Simulation summary

We ran RPBE on Al diffusion in fcc Cu along the Σ3 (112) symmetric tilt grain boundary with tilt axis [1-10] (remark: the same calculation in r2SCAN missed its lab check) and found that its energy of the substitutional Al above the most stable state of Al there is 0.00 eV, its energy of the pair of substitutional Al and a vacancy on Cu sites above the most stable state of Al there is 0.72 eV and its energy of the Al interstitial or interstitialcy above the most stable state of Al there is 1.11 eV.
When Al diffusion along the Σ7 (321)[-111] symmetric tilt grain boundary in bcc Mo is calculated with DFT (PBEsol) (remark: the same calculation in r2SCAN missed its lab check), the energy of the substitutional Al above the most stable state of Al there is 0.00 eV, the energy of the pair of substitutional Al and a vacancy on Mo sites above the most stable state of Al there is 1.47 eV and the energy of the Al interstitial or interstitialcy above the most stable state of Al there is 1.47 eV.